Simulation summary

When the reaction AsH3(g) → AsH2* + H* (dissociative adsorption) at the two atoms of one dimer (bare Si and bare Si) on clean Si(001)-(2×1) (cell cross-section 2.36 nm² parallel to the surface) is calculated with r2SCAN+rVV10 (remark: not checked against measurements), the E_ads before reaction (negative = bound) is -1.01 eV and the reaction energy ΔE, separated reactants → product is -2.53 eV.

We ran r2SCAN+rVV10 on the reaction O-HfCl3* + H2Se → O-HfCl2(SeH)* + HCl (co-reactant's ligand exchange; following O-H* + HfCl4 → O-HfCl3* + HCl; the grafted Hf is bonded to one O and one OH of the surface) on SiO2(101) surface (α-cristobalite) bearing 4.9 OH/nm² as single silanols (cell cross-section 1.63 nm² parallel to the surface) (remark: not checked against measurements) and found that its E_ads before reaction (negative = bound) is -0.51 eV, its energy of the separated products relative to the separated reactants is 0.61 eV, its E_rxn at the most stable site found (separated products vs. separated reactants) is 0.54 eV, its reaction energy from separated reactants to adsorbed products, before desorption is 0.26 eV and its desorption energy E_des (gaseous product) is 0.35 eV.